First-principles data

With SevenNet-0 (machine-learned potential), we obtain for PbSrZr₂O₆ [#225] a longitudinal speed of sound in a polycrystal of 6.408 km/s, a transverse speed of sound in a polycrystal of 3.489 km/s and an elastic Debye temperature of 471.4 K.
With MACE-MPA-0 (machine-learned potential), we obtain for rock-salt InAs a longitudinal speed of sound in a polycrystal of 3.834 km/s, a transverse speed of sound in a polycrystal of 1.997 km/s and an elastic Debye temperature of 232.6 K. Measurements on InAs (F-43m) find a longitudinal speed of sound of 4.2 km/s and a transverse speed of sound of 2.35 km/s. Measurements on InAs (sphalerite, F-43m) find a Debye temperature of 249 K.
With PET-OMat-S (machine-learned potential), we obtain for zinc-blende CdS a longitudinal speed of sound in a polycrystal of 4.123 km/s, a transverse speed of sound in a polycrystal of 2.000 km/s and an elastic Debye temperature of 225.4 K. As measured, CdS (P63mc) has a Debye temperature of 215 K (from elastic constants, low-temperature limit, T = 0). As measured, CdS (wurtzite, P63mc) has a longitudinal speed of sound of 4.24 km/s and a transverse speed of sound of 1.84 km/s.
With MACE-MPA-0 (machine-learned potential), we obtain for AlSbO3 [Pm-3m] a longitudinal speed of sound in a polycrystal of 7.204 km/s, a transverse speed of sound in a polycrystal of 3.914 km/s and an elastic Debye temperature of 586.0 K.
Calculations on Hf₅SiN₈ [#216] with PET-OMat-S (machine-learned potential) yield a longitudinal speed of sound in a polycrystal of 5.854 km/s, a transverse speed of sound in a polycrystal of 3.054 km/s and an elastic Debye temperature of 438.3 K.
Calculations on B2 MoW with PET-OMat-S (machine-learned potential) yield a longitudinal speed of sound in a polycrystal of 5.568 km/s, a transverse speed of sound in a polycrystal of 3.032 km/s and an elastic Debye temperature of 399.8 K.
Calculations on Co₃Fe [#221] with EAM (force field) yield a longitudinal speed of sound in a polycrystal of 5.158 km/s, a transverse speed of sound in a polycrystal of 2.425 km/s and an elastic Debye temperature of 362.5 K.
With MACE-MPA-0 (machine-learned potential), we obtain for Ba₂ZrSnO₆ [#225] a longitudinal speed of sound in a polycrystal of 6.263 km/s, a transverse speed of sound in a polycrystal of 3.605 km/s and an elastic Debye temperature of 483.3 K.
Calculations on cubic perovskite RbGeBr₃ with PET-OMat-S (machine-learned potential) yield a longitudinal speed of sound in a polycrystal of 3.149 km/s, a transverse speed of sound in a polycrystal of 1.689 km/s and an elastic Debye temperature of 172.2 K.
Calculations on antiperovskite Ca₃NSb with MACE-MPA-0 (machine-learned potential) yield a longitudinal speed of sound in a polycrystal of 5.668 km/s, a transverse speed of sound in a polycrystal of 3.466 km/s and an elastic Debye temperature of 400.2 K.
Calculations on YPt₂ [#227] with PET-MAD-S 1.6 (machine-learned potential) yield a longitudinal speed of sound in a polycrystal of 4.157 km/s, a transverse speed of sound in a polycrystal of 2.229 km/s and an elastic Debye temperature of 279.9 K.
With PET-OMat-S (machine-learned potential), we obtain for zincblende MgS a longitudinal speed of sound in a polycrystal of 6.340 km/s, a transverse speed of sound in a polycrystal of 3.111 km/s and an elastic Debye temperature of 365.2 K.
With MACE-MPA-0 (machine-learned potential), we obtain for YAg [#221] a longitudinal speed of sound in a polycrystal of 3.889 km/s, a transverse speed of sound in a polycrystal of 2.111 km/s and an elastic Debye temperature of 241.9 K.
With MACE-MPA-0 (machine-learned potential), we obtain for WNiAl₂ [#225] a longitudinal speed of sound in a polycrystal of 5.126 km/s, a transverse speed of sound in a polycrystal of 2.121 km/s and an elastic Debye temperature of 300.2 K.
Calculations on B3 TiC with GFN1-xTB (tight binding) yield a longitudinal speed of sound in a polycrystal of 7.583 km/s, a transverse speed of sound in a polycrystal of 3.159 km/s and an elastic Debye temperature of 465.1 K. Measurements on TiC (Fm-3m) find a longitudinal speed of sound of 10.09 km/s (ceramic, 96% dense, pulse-echo ultrasonic), a transverse speed of sound of 6.1 km/s (ceramic, 96% dense, pulse-echo ultrasonic) and a Debye temperature of 940 K (from elastic constants, per gram-atom basis, average or preferred value).
Calculations on L10 FePt [P4/mmm] with DFT (PBEsol) yield a longitudinal speed of sound in a polycrystal of 4.952 km/s, a transverse speed of sound in a polycrystal of 2.664 km/s and an elastic Debye temperature of 372.7 K. As measured, FePt (L1_0, P4/mmm) has a Debye temperature of 340 K (correlated Debye model).